Computed values

silanol-terminated SiO2 (α-cristobalite, (101) face) with 4.9 single ≡Si–OH sites per nm², O atom (in Cl3H3HfO4Ta; bonded to H, Ta and Hf) of the adsorbed product of the step Ta-O-H* + HfCl4 → Ta-O-HfCl3* + HCl (earlier: TaCl5 binds at O-H and loses Cl as HCl, then H2O replaces the grafted group's Cl with OH, releasing HCl (four times)), coverage 0.61 × 10¹⁴ cm⁻²
functional: r2SCAN ΔSCF on r2SCAN+rVV10 geometries
remark: its lab check passed, but had no case like this; the product may have lower forms
core-level O 1s binding energy (from the vacuum level of the adsorbate-free surface, calibrated to one measured line): 538.25 eV
core-level O 1s binding-energy shift (relative to the substrate's own line): 0.28 eV
initial-state part of the O 1s shift (relative to the substrate's own line): 0.50 eV
final-state (screening) part of the O 1s shift (relative to the substrate's own line): -0.22 eV

InGaZnO4 (indium gallium zinc oxide) [P2/m, No. 10], (Zn_Ga–Zn_Ga) defect complex, Ga and Zn ordered in rows, charge +1, spin 3/2, about Cs symmetry, nucleus: Ga with 5 O at 1.84 to 2.15 Å, 3.97 Å from the atom with the most spin, mean of 2 alike
functional: DD-PBE0 on HSE06 geometries
remark: the sign means little, as η is near 1
quadrupole coupling eQVzz/h of ⁶⁹Ga: -19.0 MHz

bare monoclinic HfO2(-111), C atom (in C2H6N; bonded to 3 H and N; one of 2 alike) of the adsorbed product of the step Hf(NMe2)4 → Hf(NMe2)3* + NMe2*, coverage 0.76 per nm²
functional: PBEsol ΔSCF on r2SCAN+rVV10 geometries
remark: not checked against measurements; the product may have lower forms
core-level C 1s binding-energy shift (relative to C bonded to 3 H and N in gaseous Hf(NMe2)4): -1.06 eV

diamond cubic Si [Fd-3m], Te on Si's site, charge +1, spin 1/2, about Td symmetry
functional: DD-PBE0 on HSE06 geometries
remark: probably depends on the cell's size; sensitive to the k-mesh
net spin on all the Si atoms: 0.98 electrons
net spin on all the Te atoms: 0.02 electrons

CF2C(O)CC(CF3)O adsorbed on Ir(211)
functional: optB88-vdW//rev-vdW-DF2
remark: the same calculation in rev-vdW-DF2 missed its lab check
formation energy (against H2O(g), CH4(g), HF(g) and H2(g)): 7.94 eV

CCHCCHO* + O* → CCHCCO* + OH* on Ru(10-15)
functional: optB88-vdW//rev-vdW-DF2
remark: the same calculation in rev-vdW-DF2 missed its lab check; a much lower path may exist
activation barrier from the separately adsorbed reactants: 2.27 eV

Mo(110) (clean surface), Ti atom (in Cl2Ti; bonded to 2 Cl, and to 4 Mo of the surface) of the adsorbed product of the step TiCl3* → TiCl2* + Cl* (earlier: TiCl4 dissociates at its bond to Cl), coverage 0.89 × 10¹⁴ cm⁻²
functional: r2SCAN+rVV10
remark: the product may have lower forms
shortest bond length Ti-Cl: 2.32 Å
longest bond length Ti-Cl: 2.39 Å
shortest bond length Ti-Mo (to the surface): 2.53 Å
longest bond length Ti-Mo (to the surface): 3.21 Å
height above the adsorbate-free surface's top heavy atom: 2.0 Å